{"formula": "diamond cubic Si", "case": "interstitial Si complexed with In on a lattice site, charge 0, spin 1/2, about Cs symmetry, nucleus: Si with 4 Si at 2.36 to 2.37 Å, 4.72 Å from the atom with the most spin", "xc": "PBEsol on HSE06 geometries", "remark": "probably depends on the cell's size", "net spin on the atom (in its Voronoi cell) [electrons]": 0.019}
{"formula": "4H-SiC", "case": "N dopant on a C site complexed with a F dopant on a C site, 4H polytype, charge -1, spin 1/2, on the hexagonal site of C and the quasi-cubic site of C, about C1 symmetry, nucleus: Si with 3 C at 1.88 to 1.96 Å and 1 F at 2.01 Å, with the most spin", "xc": "r2SCAN on HSE06 geometries", "net spin on the atom (in its Voronoi cell) [electrons]": 0.248}
{"formula": "monoclinic HfO2", "sg": "P2_1/c, #14", "case": "Cu dopant on a Hf site, charge 0, spin 1/2, about C1 symmetry, nucleus: Hf with 7 O at 2.04 to 2.25 Å, 3.49 Å from the atom with the most spin", "xc": "HSE06 hybrid DFT", "remark": "a lower, rearranged state exists", "net spin on the atom (in its Voronoi cell) [electrons]": -0.001, "net d spin on the atom (in its PAW sphere) [electrons]": -0.001}